Simulation summary

crystal; space group; functional; remark; average vF [10⁵ m/s]
Ti₃In; P4/mmm; rev-vdW-DF2; doubtful; 1.882
BaSrIrMg; R3m; vdW-DF2; doubtful; 3.762
L10 AuCu; P4/mmm; TPSS; doubtful; 9.435
Hf₂MnRh; P4/mmm; GGA-PBEsol; doubtful; 3.925